DFT results

crystal  space group  system  method  remark  result
Ga6SeTe8  P3m1  -  rev-vdW-DF2  -  formation energy -0.19 eV per atom
Bi3Au3Te5Se  Cm  -  LDA  doubtful: the gap is so narrow that the bands may be crossed or inverted  computed smallest direct gap 0.246 eV
CdZn2Te3  Cmc21  -  MACE-MPA-0+D3(BJ) (machine-learned potential)  -  formation energy -0.37 eV per atom
Hf4C2AsSe  P-6m2  (0001) in-plane biaxial strain of -2.25%  PBEsol  -  density of states within about 0.2 eV of the Fermi level 0.287 states/eV per atom; energy relative to the unstrained cell 16.09 meV/atom; mean in-plane stress, positive in tension -7.359 GPa